First-principles data

Formula; Case; Functional; Remark; Result
3-layer stack of H-MoTe2 in AbA BcB CaC stacking; sites lettered from the bottom, anions in capitals, doped by two symmetric gates, carriers at 300 K, atoms held fixed, steps are vacuum above minus below, each extrapolated to the plane midway between the outermost atoms; rev-vdW-DF2 with spin-orbit coupling; the same calculation in r2SCAN+rVV10 missed its lab check; "potential step at a hole density of 3×10¹³ cm⁻² -22.3 mV; potential step at a hole density of 1×10¹³ cm⁻² -54.6 mV; potential step at a hole density of 0.3×10¹³ cm⁻² -92.8 mV; potential step at zero carrier density -118.9 mV; electrostatic potential jump at a sheet electron density of 0.3×10¹³ cm⁻² -109.2 mV; electrostatic potential jump at a sheet electron density of 1×10¹³ cm⁻² -88.9 mV"
3-layer stack of InSe in AbbA BccB AbbA stacking; sites lettered from the bottom, anions in capitals, doped by two symmetric gates, carriers at 300 K, atoms held fixed, steps are vacuum above minus below, each extrapolated to the plane midway between the outermost atoms; rev-vdW-DF2; the same calculation in r2SCAN+rVV10 missed its lab check; "potential step at a hole density of 3×10¹³ cm⁻² 0.0 mV; potential step at a hole density of 1×10¹³ cm⁻² 0.0 mV; potential step at a hole density of 0.3×10¹³ cm⁻² 0.0 mV; potential step at zero carrier density 0.0 mV; electrostatic potential jump at a sheet electron density of 0.3×10¹³ cm⁻² 0.0 mV; electrostatic potential jump at a sheet electron density of 1×10¹³ cm⁻² 0.0 mV"
R-type (parallel) bilayer GaS with the stacking sequence AbbA BccB; sites lettered from the bottom, anions in capitals, doped by two symmetric gates, carriers at 300 K, atoms held fixed, steps are vacuum above minus below, each extrapolated to the plane midway between the outermost atoms; DFT-LDA; the same calculation in r2SCAN+rVV10 missed its lab check; "potential step at a hole density of 3×10¹³ cm⁻² -16.0 mV; potential step at a hole density of 1×10¹³ cm⁻² -20.4 mV; potential step at a hole density of 0.3×10¹³ cm⁻² -22.5 mV; potential step at zero carrier density -23.5 mV; electrostatic potential jump at a sheet electron density of 0.3×10¹³ cm⁻² -20.1 mV; electrostatic potential jump at a sheet electron density of 1×10¹³ cm⁻² -14.5 mV"
parallel-stacked 3-layer WS2 with an AbA BcB AbA sequence; sites lettered from the bottom, anions in capitals, doped by two symmetric gates, carriers at 300 K, atoms held fixed, steps are vacuum above minus below, each extrapolated to the plane midway between the outermost atoms; rev-vdW-DF2; the same calculation in r2SCAN+rVV10 missed its lab check; "potential step at a hole density of 3×10¹³ cm⁻² 0.0 mV; potential step at a hole density of 1×10¹³ cm⁻² 0.0 mV; potential step at a hole density of 0.3×10¹³ cm⁻² 0.0 mV; potential step at zero carrier density 0.0 mV; electrostatic potential jump at a sheet electron density of 0.3×10¹³ cm⁻² 0.0 mV; electrostatic potential jump at a sheet electron density of 1×10¹³ cm⁻² 0.0 mV"
2 QL α-In2Se3 film (AcBbA BcCaB from bottom to top, four-coordinate sides face to face); sites lettered from the bottom, anions in capitals, doped by two symmetric gates, carriers at 300 K, atoms held fixed, steps are vacuum above minus below, each extrapolated to the plane midway between the outermost atoms; r2SCAN+rVV10; this method missed its lab check; "potential step at a hole density of 3×10¹³ cm⁻² 0.7 mV; potential step at a hole density of 1×10¹³ cm⁻² 0.7 mV; potential step at a hole density of 0.3×10¹³ cm⁻² 0.3 mV; potential step at zero carrier density -0.5 mV; electrostatic potential jump at a sheet electron density of 0.3×10¹³ cm⁻² -1.7 mV; electrostatic potential jump at a sheet electron density of 1×10¹³ cm⁻² -4.2 mV"
AbA/BcB/CaC-stacked 3-layer WSe2; sites lettered from the bottom, anions in capitals, doped by two symmetric gates, carriers at 300 K, atoms held fixed, steps are vacuum above minus below, each extrapolated to the plane midway between the outermost atoms; r2SCAN+rVV10; this method missed its lab check; "potential step at a hole density of 3×10¹³ cm⁻² -35.7 mV; potential step at a hole density of 1×10¹³ cm⁻² -72.9 mV; potential step at a hole density of 0.3×10¹³ cm⁻² -88.2 mV; potential step at zero carrier density -95.2 mV; electrostatic potential jump at a sheet electron density of 0.3×10¹³ cm⁻² -82.9 mV; electrostatic potential jump at a sheet electron density of 1×10¹³ cm⁻² -59.1 mV"
rhombohedral-stacked MoSe2 bilayer in the AbA BcB configuration; sites lettered from the bottom, anions in capitals, doped by two symmetric gates, carriers at 300 K, atoms held fixed, steps are vacuum above minus below, each extrapolated to the plane midway between the outermost atoms; rev-vdW-DF2 with spin-orbit coupling; the same calculation in r2SCAN+rVV10 missed its lab check; "potential step at a hole density of 3×10¹³ cm⁻² -35.1 mV; potential step at a hole density of 1×10¹³ cm⁻² -48.3 mV; potential step at a hole density of 0.3×10¹³ cm⁻² -52.8 mV; potential step at zero carrier density -54.7 mV; electrostatic potential jump at a sheet electron density of 0.3×10¹³ cm⁻² -50.9 mV; electrostatic potential jump at a sheet electron density of 1×10¹³ cm⁻² -43.1 mV"
AbA–BcB stacking of bilayer WSSe with its Se-W-S sheets in Se-to-Se contact; sites lettered from the bottom, anions in capitals, doped by two symmetric gates, carriers at 300 K, atoms held fixed, steps are vacuum above minus below, each extrapolated to the plane midway between the outermost atoms; DFT-LDA; the same calculation in r2SCAN+rVV10 missed its lab check; "potential step at a hole density of 3×10¹³ cm⁻² -27.4 mV; potential step at a hole density of 1×10¹³ cm⁻² -40.2 mV; potential step at a hole density of 0.3×10¹³ cm⁻² -46.2 mV; potential step at zero carrier density -49.1 mV; electrostatic potential jump at a sheet electron density of 0.3×10¹³ cm⁻² -45.8 mV; electrostatic potential jump at a sheet electron density of 1×10¹³ cm⁻² -38.8 mV"
a 3-layer stack of BN in Ab Bc Ca stacking; sites lettered from the bottom, anions in capitals, doped by two symmetric gates, carriers at 300 K, atoms held fixed, steps are vacuum above minus below, each extrapolated to the plane midway between the outermost atoms; r2SCAN+rVV10; this method missed its lab check; "potential step at a hole density of 3×10¹³ cm⁻² 17.5 mV; potential step at a hole density of 1×10¹³ cm⁻² 84.0 mV; potential step at a hole density of 0.3×10¹³ cm⁻² 180.2 mV; potential step at zero carrier density 237.6 mV"
a 4-layer stack of MoS2 in AbA BcB CaC AbA stacking; sites lettered from the bottom, anions in capitals, doped by two symmetric gates, carriers at 300 K, atoms held fixed, steps are vacuum above minus below, each extrapolated to the plane midway between the outermost atoms; rev-vdW-DF2; the same calculation in r2SCAN+rVV10 missed its lab check; "potential step at a hole density of 3×10¹³ cm⁻² -71.0 mV; potential step at a hole density of 1×10¹³ cm⁻² -135.2 mV; potential step at a hole density of 0.3×10¹³ cm⁻² -171.3 mV; potential step at zero carrier density -189.2 mV; electrostatic potential jump at a sheet electron density of 0.3×10¹³ cm⁻² -163.3 mV; electrostatic potential jump at a sheet electron density of 1×10¹³ cm⁻² -113.3 mV"
AbC AcB-stacked antiparallel bilayer HfS2; sites lettered from the bottom, anions in capitals, doped by two symmetric gates, carriers at 300 K, atoms held fixed, steps are vacuum above minus below, each extrapolated to the plane midway between the outermost atoms; rev-vdW-DF2 with spin-orbit coupling; the same calculation in r2SCAN+rVV10 missed its lab check; "potential step at a hole density of 3×10¹³ cm⁻² 22.3 mV; potential step at a hole density of 1×10¹³ cm⁻² 29.3 mV; potential step at a hole density of 0.3×10¹³ cm⁻² 37.9 mV; potential step at zero carrier density 47.3 mV; electrostatic potential jump at a sheet electron density of 0.3×10¹³ cm⁻² 33.1 mV; electrostatic potential jump at a sheet electron density of 1×10¹³ cm⁻² 19.5 mV"
antiparallel WS2-on-MoS2 heterobilayer with AbA CbC stacking; sites lettered from the bottom, anions in capitals, strained to a common lattice, doped by two symmetric gates, carriers at 300 K, atoms held fixed, steps are vacuum above minus below, each extrapolated to the plane midway between the outermost atoms; rev-vdW-DF2; the same calculation in r2SCAN+rVV10 missed its lab check; "potential step at a hole density of 3×10¹³ cm⁻² 77.0 mV; potential step at a hole density of 1×10¹³ cm⁻² 50.6 mV; potential step at a hole density of 0.3×10¹³ cm⁻² 39.3 mV; potential step at zero carrier density 34.0 mV; electrostatic potential jump at a sheet electron density of 0.3×10¹³ cm⁻² 60.6 mV; electrostatic potential jump at a sheet electron density of 1×10¹³ cm⁻² 114.9 mV"